DFT results

r²SCAN+SOC run on Mg3Y3Au2Cu (10-10) surface (P-62m), 19.6-Å-thick slab finished: density of states within about 0.2 eV of the Fermi level = 0.776 states/eV per atom
r²SCAN run on AuAgIn (110) surface (I4mm), 10.1-Å-thick slab finished: density of states within about 0.2 eV of the Fermi level = 0.290 states/eV per atom